Simulation summary

When monoclinic Pd8GaSi2 [C2/m] is calculated with DFT (r2SCAN), the reflectance at 450 nm is 51 %, the reflectance at 550 nm is 54 %, the reflectance at 633 nm is 55 % and the reflectance at 650 nm is 55 %. When orthorhombic La3InSn6 [Cmmm] is calculated with DFT (r2SCAN), the reflectance at 450 nm is 57 %, the reflectance at 550 nm is 57 %, the reflectance at 633 nm is 60 % and the reflectance at 650 nm is 60 %. We ran DFT (r2SCAN) on monoclinic Ca5MgCu4 [C2/m] and found that its reflectance at 450 nm is 60 %, its reflectance at 550 nm is 70 %, its reflectance at 633 nm is 76 % and its reflectance at 650 nm is 77 %. When orthorhombic Ag3Sn [Imm2] is calculated with DFT (r2SCAN), the reflectance at 450 nm is 71 %, the reflectance at 550 nm is 77 %, the reflectance at 633 nm is 77 % and the reflectance at 650 nm is 76 %. We ran DFT (r2SCAN) on hexagonal Y3Rh9Si2Bi3 [P-62m] and found that its reflectance at 450 nm is 48 %, its reflectance at 550 nm is 53 %, its reflectance at 633 nm is 56 % and its reflectance at 650 nm is 57 %. We ran DFT (r2SCAN) on Y6Ag5Ge [Cmmm] and found that its reflectance at 450 nm is 38 %, its reflectance at 550 nm is 44 %, its reflectance at 633 nm is 49 % and its reflectance at 650 nm is 49 %. We ran DFT (r2SCAN) on Nb6Mo5Ge [Immm] and found that its reflectance at 450 nm is 57 %, its reflectance at 550 nm is 61 %, its reflectance at 633 nm is 62 % and its reflectance at 650 nm is 63 %. We ran DFT (r2SCAN) on Mg4Rh7As6 [Im-3m] and found that its reflectance at 450 nm is 52 %, its reflectance at 550 nm is 48 %, its reflectance at 633 nm is 59 % and its reflectance at 650 nm is 59 %. When tetragonal Mg2Ga8Al [P4/mmm] is calculated with DFT (r2SCAN), the reflectance at 450 nm is 85 %, the reflectance at 550 nm is 84 %, the reflectance at 633 nm is 85 % and the reflectance at 650 nm is 85 %. When orthorhombic Y3RhZn2 [Cmmm] is calculated with DFT (r2SCAN), the reflectance at 450 nm is 42 %, the reflectance at 550 nm is 42 %, the reflectance at 633 nm is 49 % and the reflectance at 650 nm is 51 %. When orthorhombic Ba2Ni2Ag [Immm] is calculated with DFT (r2SCAN), the reflectance at 450 nm is 52 %, the reflectance at 550 nm is 50 %, the reflectance at 633 nm is 49 % and the reflectance at 650 nm is 49 %. We ran DFT (r2SCAN) on HfGaAl [Imma] and found that its reflectance at 450 nm is 56 %, its reflectance at 550 nm is 59 %, its reflectance at 633 nm is 59 % and its reflectance at 650 nm is 59 %.